Computed values

Ge(100)-(2×1), with one H on each dimer atom, reaction Ge-H* + MoF6 → Ge-F* + MoHF5, 1.28 nm² cell
functional: r2SCAN+rVV10
length of the new Ge-F bond in the product: 1.76 angstrom